Computed values

a free-standing (010) film of 10 cation layers cut from β (C2/m) Ga2O3, indexed on a 12.2 × 3.0 × 5.8 Å cell, with 2 H2O taken up on each face per 69 Å² cell; LDA on r2SCAN+rVV10 geometries (remark: not checked against measurements); energy relative to the bulk β (C2/m) phase and free H2O at 0 K: 136.4 meV per cation